We ran DFT-HSE06 on tetragonal HfCrN (P4/nmm) (ε_[001] = +1%, uniaxial) and found that its DOS within ~0.2 eV of E$_{F}$ is 0.315 states/eV per atom, its strain energy is 1.518 meV per atom and its applied uniaxial stress (σ > 0 for tension) is 3.885 GPa.
When Y2AuCu (Pmc21) is calculated with BLYP (remark: doubtful: it includes the strain energy of another functional's geometry), the formation energy per atom is -0.65 eV/atom.
We ran BEEF-vdW on WC-type MoC (ε_[1$\bar{1}$00] = -2%, uniaxial) and found that its average volume per atom is 10.3 Å^3/atom.
When orthorhombic InAl$_{4}$Sb$_{5}$ (Imm2) is calculated with PET-OMat-S (machine-learned potential) (remark: without LO-TO splitting), the maximum zone-center phonon frequency (no LO-TO splitting) is 308 cm^-1.